crystal; system; method; remark; infrared intensity (per cell, field normal to the surface) [km/mol]
hydroxylated α-cristobalite SiO2(101) (single silanols, 4.9 OH/nm²); band of the Se-H stretch of SeH bonded to Hf (one mode per cell) at the reacting site after the step O-HfCl3* + H2Se → O-HfCl2(SeH)* + HCl (earlier: HfCl4 binds at O-H and loses Cl as HCl), computational cell 1.6 nm² in area; r2SCAN+rVV10; "not checked against measurements; the product may have lower forms"; 2.4